Calculations on ordered Cd0.25Hg0.75Te (R3m) with Stillinger-Weber (force field) yield an average volume per atom of 34 Å^3/atom.
Calculations on ordered RbNa0.5Li0.5CuAs (Pm) with r2SCAN yield an average volume per atom of 27 Å^3/atom.